Calculated properties

compound, space group, system, theory, remark, result, expt.
ZnTa2N4, Fd-3m, -, HSE, -, calculated min. direct gap 1.13 eV, -
Sc2ZrN3, Immm, (103) surface, r²SCAN, "on (103), O next to Zr, H to N and Zr", activation barrier E_a for H₂O(ads) dissociation calculated with the r2SCAN functional 0.07 eV; energy of the H₂O dissociation transition state with the r2SCAN functional -0.582 eV, -
1T-hafnium disulfide, -, -, r2SCAN+rVV10, -, density ρ 6.00 g/cc; ΔE vs. competing phases -87 meV per atom; cohesive energy (E_coh) 6.09 eV atom⁻¹, "density 6.03 g/cm³ (hexagonal, theoretical density)"
monoclinic Cu₆Zn₃Sn₃Se₄S₈, "Cm, no. 8", -, r²SCAN, -, optical dielectric constant calculated with r2SCAN 10.84, -
orthorhombic Rh₄ZnAl₃, "Pmmm, no. 47", -, r²SCAN, -, heat of formation -1.0 eV atom⁻¹, -
monoclinic MgBe₂S₃, "Cc, no. 9", Sb-on-S substitution (Sb_{S}), "the study of a defect (r2SCAN, against HSE06's band edges)", -, "formation energy of the defect with the Fermi level at mid-gap, under growth conditions that favour it 1.82 eV", -
Hg7Cd24PdTe32, Cmm2, -, r2SCAN+rVV10, the magnetic order is undecided, "maximum local moment m_max 0.67 Bohr magnetons; magnetization 0.01 T; lowest energy among non-FM spin configurations, referenced to FM 0.0 meV per magnetic atom", -
trigonal AlGeSe₃, "P3̄1m, no. 162", "scheme: MBD-FI, parts: layers", "HSE06+MBD-FI (on r2SCAN+D4's structures, with its gain from restacking)", -, HSE06+MBD-FI exfoliation energy 14.0 meV/Å^2, -
tetragonal MgPd₅Sb, "P4/mmm, no. 123", (113) slab, r²SCAN, -, E_surf 1.4 J/m^2, -
TiCo5, Cmmm, (010) surface, r²SCAN, -, E_surf 2.3 J/m^2, -
rhombohedral Ru₂Pt, "R3̄m, no. 166", -, r²SCAN, -, bulk modulus B 310 GPa, -
hexagonal ScP (scandium phosphide), "P6₃/mmc, no. 194", -, r²SCAN, -, bulk modulus B 102 GPa, -
Cd3ZnS4, P-43m, -, the Wannier-Mott model (on r2SCAN's masses and permittivity), by the Wannier-Mott model, calculated exciton binding energy included in the optical gap 0.05 eV, -
Sm2Pt9Al3, C2/c, interstitial B, r²SCAN, 4f moments left out, B binding energy (one added atom) -0.21 eV; relaxation volume Ω_rel of an interstitial boron atom 8.5 Å^3; change in total cell magnetisation on addition of one boron atom 0.00 Bohr magnetons, -
chalcopyrite ZnSiP2, I-42d, -, r²SCAN, -, shear modulus 60 GPa; Young's modulus E 148 GPa, -
rhombohedral Y₂S₃ (yttrium sulfide), "R3̄m, no. 166", -, r2SCAN+rVV10, -, shear modulus 18 GPa; Young's modulus E 45 GPa, -